Calculated properties

At the r2SCAN+rVV10 level, Ce-doped polar orthorhombic Hf0.5Zr0.5O2 (Pca2₁) with Ce on 6.25% of cation sites (-1% biaxial strain relative to the polar phase's (111) plane, lowest-energy orientation for this phase, one Hf15Zr15Ce2O64 SQS cell) shows a volume per cation site of 33.63 Å³ and a mean in-plane stress (positive if tensile) of -3.7 GPa.
At the CCSD(T)//ωB97X-D3(BJ) level, the gas-phase ion-pair formation e⁻ + GeMe(NH2)2 → Ge(NH2)2⁺ + CH3⁻ + e⁻ (remark: not checked against measurements) shows a thermochemical threshold energy at 0 K of 9.68 eV.
According to r2SCAN+rVV10, one Cl2 molecule in organosilicate glass (SiCOH) with CH3/Si = 1/3 (Si30C10O55H30 model) (lowest-energy interstitial site of one cell, centre 2.61 Å from the nearest pristine host atom, shortest contact with the host Cl···H 2.73 Å, static configuration) (remark: the glass is a bond-switching model) has a Bader charge of the molecule of -0.02 e, a bond length in the molecule of 1.988 Å, a largest displacement of an atom of the glass of 0.38 Å and a strain energy of the glass of 0.03 eV.
According to one-shot HSE06 on r2SCAN+rVV10 orbitals and geometries, a substrate-free ZrO2 film 6 cation layers thick, cut parallel to the (001) plane of the tetragonal P42/nmc crystal (Miller indices referred to a 3.6 × 3.6 × 5.2 Å cell, 2 NH3 adsorbed per 26 Å² surface cell on each side) (remark: not checked against measurements; the lowest empty level may be a vacuum state; it may have no barrier to the lower form; sensitive to the arrangement of H; only metastable; the k-mesh can miss a band edge) has an electron affinity (mean of both faces) of 0.61 eV and a calculated band gap (counting any surface states) of 4.61 eV.
According to r2SCAN, a Si substitutional on Y in cubic Y2O3 (charge +1, C2 symmetry, atom: the defect's Si, with 4 O as neighbours) has a single-atom (Einstein) wavenumber (stiffest axis, with all other atoms held) of 601 cm-1, a single-atom (Einstein) wavenumber (middle axis, with all other atoms held) of 566 cm-1 and a single-atom (Einstein) wavenumber (softest axis, with all other atoms held) of 558 cm-1.
According to r2SCAN+rVV10, Ir(111) with 1/4 ML of substitutional Ag in the topmost layer (remark: the added element's arrangement is assumed) has a d-band centre of top-layer Ag relative to the Fermi level of -4.13 eV and a d-band centre of top-layer Ir relative to the Fermi level of -2.13 eV.
At the r2SCAN on r2SCAN+rVV10 geometries level, one Cl2 molecule in low-density amorphous SiO2 network (bottleneck geometry for a single cell: centre to nearest atom of the empty glass 2.3 Å, ring composition 9 Si and 9 O, shortest guest–glass separation Cl···O 2.68 Å) (remark: not checked against measurements; the glass is a bond-switching model) shows a barrier to permeation (highest point of the easiest path through the glass, relative to the free gas) of 1.21 eV and a barrier to diffusion (highest point of the easiest path through the glass, relative to the lowest site) of 1.36 eV.
According to ωB97M-V//ωB97X-D3(BJ), IrOCl2⁺ formation from gas-phase IrOCl3 (e⁻ + IrOCl3 → IrOCl2⁺ + Cl + 2e⁻) (remark: not checked against measurements) has a thermochemical threshold energy at 0 K of 11.82 eV.
According to HSE06, an indium–phosphorus divacancy (v_In–v_P) in cubic InP (space group #216) (charge +1, spin 1/2, about Cs symmetry, nucleus: P with 4 In at 2.55 to 2.57 Å, 4.07 Å from the atom with the most spin) (remark: the isotropic part lacks core polarization) has a principal ³¹P hyperfine value (smallest in size) of 11.6 MHz, a principal ³¹P hyperfine value (middle in size) of 12.1 MHz and a principal ³¹P hyperfine value (largest in size) of 57.4 MHz.
At the r2SCAN on HSE06 geometries level, a Co substitutional on Ga in InGaZnO4 (space group #10) (Ga and Zn ordered in rows, charge 0, spin 2, about Cs symmetry, nucleus: O with 1 Co at 1.87 Å, 1 Ga at 1.89 Å and 1 Zn at 2.01 Å, 1.87 Å from the atom with the most spin, mean of 2 alike) shows a quadrupole coupling eQVzz/h of ¹⁷O of 4.24 MHz and a net spin on the atom (in its Voronoi cell) of 0.216 electrons.
According to rev-vdW-DF2//r2SCAN+rVV10, Br2 adsorbed on the clean, buckled-dimer Ge(100)-p(2×2) surface (coverage 0.78 per nm², reacted: split into 2 × Br (on Ge), 1 Br-Br bond opened) (remark: the same calculation in r2SCAN+rVV10 missed its lab check; other products may be lower) has a reactive adsorption energy from the gas (negative if exothermic) of -3.57 eV.
According to PBEsol, polar orthorhombic (Pca21) ZrO2 with In on 6.25% of the cation sites and Nb on 6.25% of the cation sites (zero external stress, one Zr28In2Nb2O64 SQS supercell, one domain, index 1 for the long axis and 3 for the polar axis, pointing along P relative to fluorite) (remark: not checked against measurements) has a piezoelectric constant d33 of -2.4 pm/V, a piezoelectric constant d31 of -4.1 pm/V, a piezoelectric constant d32 of -2.7 pm/V, a piezoelectric constant d15 of -3.7 pm/V, a piezoelectric constant d24 of 10.0 pm/V and a piezoelectric constant d33,f of a clamped film (along c) of -4.54 pm/V.
According to r2SCAN, an O atom (bonded to 2 In and 2 Zn; 2.91 Å from the defect) at an O vacancy holding two H (charge 0; as two H on metals; the missing O was bonded to 3 In; nearest metals In at 2.0 Å, In at 2.4 Å, In at 2.5 Å, In at 2.6 Å and In at 3.1 Å) in amorphous In-Ga-Zn oxide (In:Ga:Zn = 5:1:6) (remark: not checked against measurements; a learned potential made the glass; includes a lasting rearrangement of the glass; with the core hole its sign may differ) has an initial-state O 1s binding-energy shift (relative to its element's mean in the defect-free film) of -0.18 eV and an initial-state O 1s binding-energy shift (relative to the same atom without the defect) of 0.03 eV.
According to r2SCAN+rVV10, one Ti atom on free-standing monolayer InSe with one Se vacancy in the upper face (remark: this method missed its lab check; a lower state that displaces an atom of the sheet isn't counted) has a binding energy (at its deepest site, against the free atom, positive if bound) of 4.21 eV, an energy relative to bulk Ti (at its deepest site) of 0.67 eV and an energy relative to an adatom on the pristine sheet (at its deepest site) of -2.61 eV.
At the ωB97M-V/SMD//B3LYP-D4 level, OH⁻ attack on SiHF2-H in water leading to Si–H cleavage (1 M etchant, 3 more waters treated explicitly, associative channel) (remark: this method missed its lab check; no saddle was found, so a constrained structure stands in for it) shows an electronic energy of the first transition state relative to the separated reactants (Si-O forms and H transfer) of -16.6 kJ/mol and an electronic energy of the third transition state relative to the separated reactants (Si-O forms and H transfer) of -40.4 kJ/mol.
According to HSE06 ΔSCF on r2SCAN+rVV10 geometries, a surface Hf atom (bonded to 6 O, and to O of the adsorbate; 1.8 Å below the adsorbate-free surface's top heavy atom; one of 2 alike) beside reacted HCOOH (split into CHO2 (on Hf) and H (on O)) on (-111)-oriented monoclinic HfO2 after surface hydroxylation (2.3 × 10¹⁴ terminal and 2.3 × 10¹⁴ bridging OH groups/cm²) (0.76 nm⁻² coverage) (remark: its lab check passed, but had no case like this; other products may be lower; less sure for a transition metal in a compound) has a core-level Hf 4f7/2 binding-energy shift (relative to the substrate's own line) of 0.17 eV.